{"compound": "orthorhombic ordered YSc₀.₅In₀.₅N₂", "space_group": "#47", "system": "+4.5% shear strain between [100] and [010]", "method": "PET-MAD-S 1.6 (machine-learned potential)", "energy relative to the unstrained cell [meV/atom]": 10.75, "shear stress [GPa]": 5.713}
{"compound": "tetragonal TaZr₂HfO₈", "space_group": "#115", "system": "-3% biaxial strain in the (100) plane, other dimensions held", "method": "DFT-PBEsol", "calculated band gap [eV]": 0.0}